Within HSE06+SOC, RuP3 (P-1) is found to have an intrinsic charge-carrier density (n_i, 900 K) of 2.9e+15 cm⁻³. Within r²SCAN+SOC, ordered W0.5Mo0.5S2 (P-3m1) (remark: The undoped crystal's own electrons and holes change the coefficient by 10 μV/K or more up to 10¹⁸ per cm³ at 900 K, and the second set's often at heavier doping and lower temperature too. Those values hang on the gap, and on giving electrons and holes the same relaxation time. r2SCAN usually makes a gap too narrow. HSE06 gives these bands a gap of 1.33 eV) is found to have an intrinsic charge-carrier density (n_i, 600 K) of 1.1e+16 cm⁻³ and an intrinsic charge-carrier density (n_i, 900 K) of 4.4e+17 cm⁻³. Within r²SCAN+SOC, CdSnAsP (I212121) (remark: The undoped crystal's own electrons and holes change the coefficient by 10 μV/K or more up to 10¹⁸ per cm³ at 600 K and up to 10¹⁹ at 900 K, and the second set's often at heavier doping and lower temperature too. Those values, of which some even have their sign reversed, hang on the gap, and on giving electrons and holes the same relaxation time. r2SCAN usually makes a gap too narrow. HSE06 gives these bands a gap of 0.75 eV) is found to have an intrinsic charge-carrier density (n_i, 300 K) of 7.9e+14 cm⁻³, an intrinsic charge-carrier density (n_i, 600 K) of 1.3e+17 cm⁻³ and an intrinsic charge-carrier density (n_i, 900 K) of 1e+18 cm⁻³. Within HSE06+SOC, InGaN2 (Pmc21) is found to have an intrinsic charge-carrier density (n_i, 900 K) of 1.6e+15 cm⁻³. RhSb3 (Im-3) was studied in r²SCAN+SOC (remark: The undoped crystal's own electrons and holes change the coefficient by 10 μV/K or more up to 10¹⁸ per cm³ at 300 K, up to 10¹⁹ at 600 K and up to 10¹⁹ at 900 K, and the second set's often at heavier doping and lower temperature too. Those values hang on the gap, and on giving electrons and holes the same relaxation time. HSE06 gives these bands a gap of 0.09 eV), where its intrinsic charge-carrier density (n_i, 300 K) equals 9.9e+17 cm⁻³, its intrinsic charge-carrier density (n_i, 600 K) equals 6.7e+18 cm⁻³ and its intrinsic charge-carrier density (n_i, 900 K) equals 2e+19 cm⁻³. Within HSE06+SOC, Rb3Au3Sb2 (R-3m) is found to have an intrinsic charge-carrier density (n_i, 900 K) of 1.4e+16 cm⁻³. Ba2TeSe5 (Cm) was studied in HSE06+SOC, where its intrinsic charge-carrier density (n_i, 600 K) equals 2.7e+15 cm⁻³ and its intrinsic charge-carrier density (n_i, 900 K) equals 1.6e+17 cm⁻³. HfNb3O6 (R-3) was studied in r²SCAN+SOC (remark: The undoped crystal's own electrons and holes change the coefficient by 10 μV/K or more up to 10¹⁸ per cm³ at 900 K, and the second set's often at heavier doping and lower temperature too. Those values hang on the gap, and on giving electrons and holes the same relaxation time. r2SCAN usually makes a gap too narrow. HSE06 gives these bands a gap of 2.00 eV), where its intrinsic charge-carrier density (n_i, 900 K) equals 4.1e+17 cm⁻³. TeSeO (P21/m) was studied in HSE06+SOC, where its intrinsic charge-carrier density (n_i, 900 K) equals 9.7e+14 cm⁻³. Within r²SCAN+SOC, PdSi3P2 (P1) (remark: The undoped crystal's own electrons and holes change the coefficient by 10 μV/K or more up to 10¹⁸ per cm³ at 300 K, up to 10¹⁹ at 600 K and up to 10²⁰ at 900 K, and the second set's often at heavier doping and lower temperature too. Those values, of which some even have their sign reversed, hang on the gap, and on giving electrons and holes the same relaxation time. r2SCAN usually makes a gap too narrow. HSE06 gives these bands a gap of 0.35 eV) is found to have an intrinsic charge-carrier density (n_i, 300 K) of 8.9e+17 cm⁻³, an intrinsic charge-carrier density (n_i, 600 K) of 8.5e+18 cm⁻³ and an intrinsic charge-carrier density (n_i, 900 K) of 2.7e+19 cm⁻³. Within r²SCAN+SOC, Sc2GeSe4 (Fd-3m) (remark: The undoped crystal's own electrons and holes change the coefficient by 10 μV/K or more up to 10¹⁸ per cm³ at 600 K and up to 10¹⁹ at 900 K, and the second set's often at heavier doping and lower temperature too. Those values hang on the gap, and on giving electrons and holes the same relaxation time. r2SCAN usually makes a gap too narrow. HSE06 gives these bands a gap of 1.19 eV) is found to have an intrinsic charge-carrier density (n_i, 600 K) of 1.1e+17 cm⁻³ and an intrinsic charge-carrier density (n_i, 900 K) of 3.2e+18 cm⁻³. Within HSE06+SOC, Ca5As3F (I4/mcm) is found to have an intrinsic charge-carrier density (n_i, 900 K) of 6.9e+15 cm⁻³. Within r²SCAN+SOC, NdZnPO (R-3m) is found to have an intrinsic charge-carrier density (n_i, 900 K) of 2.2e+16 cm⁻³. alpha-RuP4 (P21/c) was studied in r²SCAN+SOC (remark: The undoped crystal's own electrons and holes change the coefficient by 10 μV/K or more up to 10¹⁹ per cm³ at 900 K, and the second set's often at heavier doping and lower temperature too. Those values hang on the gap, and on giving electrons and holes the same relaxation time. r2SCAN usually makes a gap too narrow. HSE06 gives these bands a gap of 1.49 eV), where its intrinsic charge-carrier density (n_i, 600 K) equals 3.1e+16 cm⁻³ and its intrinsic charge-carrier density (n_i, 900 K) equals 1.4e+18 cm⁻³. Within HSE06, NdPdAs (P63/mmc) is found to have an intrinsic charge-carrier density (n_i, 300 K) of 4.7e+20 cm⁻³, an intrinsic charge-carrier density (n_i, 600 K) of 5.2e+20 cm⁻³ and an intrinsic charge-carrier density (n_i, 900 K) of 6e+20 cm⁻³. Within HSE06+SOC, SnSe2 (Fd-3m) is found to have an intrinsic charge-carrier density (n_i, 600 K) of 2.5e+16 cm⁻³ and an intrinsic charge-carrier density (n_i, 900 K) of 9.4e+17 cm⁻³. Cu2Al2TeS3 (C2) was studied in r²SCAN+SOC, where its intrinsic charge-carrier density (n_i, 900 K) equals 3.6e+15 cm⁻³. Within HSE06+SOC, iridarsenite (IrAs2) (P21/c) is found to have an intrinsic charge-carrier density (n_i, 600 K) of 4.9e+14 cm⁻³ and an intrinsic charge-carrier density (n_i, 900 K) of 7.7e+16 cm⁻³. Within r²SCAN+SOC, GaSe2 (P-1) (remark: The undoped crystal's own electrons and holes change the coefficient by 10 μV/K or more up to 10¹⁸ per cm³ at 600 K and up to 10¹⁹ at 900 K, and the second set's often at heavier doping and lower temperature too. Those values, of which some even have their sign reversed, hang on the gap, and on giving electrons and holes the same relaxation time. r2SCAN usually makes a gap too narrow. HSE06 gives these bands a gap of 1.34 eV) is found to have an intrinsic charge-carrier density (n_i, 600 K) of 8.4e+16 cm⁻³ and an intrinsic charge-carrier density (n_i, 900 K) of 1.8e+18 cm⁻³. CsAu(NH3) (C2/c) was studied in r²SCAN+SOC (remark: The undoped crystal's own electrons and holes change the coefficient by 10 μV/K or more up to 10¹⁸ per cm³ at 900 K, and the second set's often at heavier doping and lower temperature too. Those values hang on the gap, and on giving electrons and holes the same relaxation time. r2SCAN usually makes a gap too narrow. HSE06 gives these bands a gap of 1.08 eV), where its intrinsic charge-carrier density (n_i, 600 K) equals 4.6e+15 cm⁻³ and its intrinsic charge-carrier density (n_i, 900 K) equals 2.5e+17 cm⁻³. Within HSE06+SOC, Au3SnP7 (P21/m) is found to have an intrinsic charge-carrier density (n_i, 300 K) of 1.8e+15 cm⁻³, an intrinsic charge-carrier density (n_i, 600 K) of 4.8e+17 cm⁻³ and an intrinsic charge-carrier density (n_i, 900 K) of 4.2e+18 cm⁻³. Within r²SCAN+SOC, NiSi64 (P-43m) (remark: The undoped crystal's own electrons and holes change the coefficient by 10 μV/K or more up to 10¹⁸ per cm³ at 600 K and up to 10¹⁹ at 900 K, and the second set's often at heavier doping and lower temperature too. Those values, of which some even have their sign reversed, hang on the gap, and on giving electrons and holes the same relaxation time. HSE06 gives these bands a gap of 0.98 eV) is found to have an intrinsic charge-carrier density (n_i, 300 K) of 5.3e+14 cm⁻³, an intrinsic charge-carrier density (n_i, 600 K) of 3.8e+17 cm⁻³ and an intrinsic charge-carrier density (n_i, 900 K) of 4.7e+18 cm⁻³. Within HSE06+SOC, Ba2LaAg5Se6 (C2/m) is found to have an intrinsic charge-carrier density (n_i, 900 K) of 5.5e+14 cm⁻³. Within HSE06+SOC, SrLaAgTe2S (Cmcm) is found to have an intrinsic charge-carrier density (n_i, 900 K) of 1.2e+16 cm⁻³.